Compound, Symmetry, Theory, Result
monoclinic NaAuTe, "P21/m, No. 11", r2SCAN+rVV10, magnetic moment per atom 0.00 Bohr magnetons per atom
tetragonal KInS2, "I4/mcm, No. 140", r²SCAN, lowest direct bandgap of the r²SCAN bands used as model input 2.88 eV
AcAlO3, Pm-3m, "r2SCAN with independent particles and HSE06's gap, at 589 nm", refractive index n (λ = 589 nm) 2.00
Ti3Ga, I4/mmm, r²SCAN, density 5.43 g/cm³
rhombohedral YGeTe3, "R-3, No. 148", r2SCAN+D4, average volume per atom 34.1 Å³ per atom
monoclinic ordered SrMg1.5Cd0.5As2, "Cm, No. 8", HSE06, computed lowest direct bandgap 1.84 eV
tetragonal ThRh2Si2, "I4/mmm, No. 139", rev-vdW-DF2, density 9.62 g/cm³; formation energy ΔEcp relative to the most competing phases -57 meV atom⁻¹; DOS at the Fermi level 0.57 per eV per atom
tetragonal MgCu4Zn8, "I4/mmm, No. 139", "a learned potential, at 300 K with vibrations, on a structure that the potential relaxed and DFT didn't", "finite-temperature volume V at 300 K (MLIP, vibrations included) 14.44 Å³ per atom"
monoclinic Ca3MgPt2, "P21/m, No. 11", r2SCAN+rVV10, density 6.32 g/cm³; formation energy ΔEcp relative to the most competing phases 11 meV atom⁻¹; cohesive energy 4.24 eV/atom; DOS at the Fermi level 0.32 per eV per atom
cubic Y4HgTe3, "Pm-3m, No. 221", r2SCAN+rVV10, formation energy from the elements -1.31 eV/atom
TiNiSi-type YPdAl, -, r²SCAN, average volume per atom 19.8 Å³ per atom
rocksaline MgMoN2, -, r²SCAN, bulk modulus 267 GPa